r2SCAN+rVV10 predicts that PdNiSi4 [R-3m] has a mean density of states in a window of roughly ±0.2 eV centred on E$_{F}$ of 0.314 states/eV per atom. DFT-LDA predicts that Cd$_{3}$ZnS$_{3}$Se [Ima2] (remark: doubtful: it includes the strain energy of another functional's geometry) has a total energy with respect to the R3m-ordered phase of 1.079 meV atom⁻¹. DFT (PBEsol) predicts that Ni2GeSi [P21/m] (-1.6% biaxial strain in the (100) plane) (remark: doubtful) has a strain energy per atom of 3.944 meV atom⁻¹. PET-OMat-S (machine-learned potential) predicts that Pt$_{2}$Bi$_{3}$ [P6$_{3}$/mmc] (remark: without LO-TO splitting) has a highest Γ-point phonon frequency of 119 cm⁻¹. DFT (PBEsol) predicts that Al6P2As3Sb [P3m1] has an average volume per atom of 18.2 A^3/atom. r2SCAN meta-GGA gives Sr2NbSnO6 [Fm-3m] an average volume per atom of 13.4 A^3/atom. DFT (PBE) gives O3-NaCoO2 [R-3m] (at 20 GPa) an average volume per atom of 8.6 A^3/atom. In the lab, CuMnO2 (crednerite, C2/m) at ambient pressure shows a density of 5380 kg/m³. DFT (PBE) gives CuMnO2 [P4/mmm] (at 3 GPa) a unit cell dimension a of 2.909 Å, a c lattice constant of 4.821 Å, a ρ of 6.127 g cm⁻³, an average distance from each atom to its closest neighbor of 2.057 Å, a minimum first-shell distance around Cu of 2.057 Å and a longest Cu–neighbour distance in the first coordination sphere of 2.057 Å.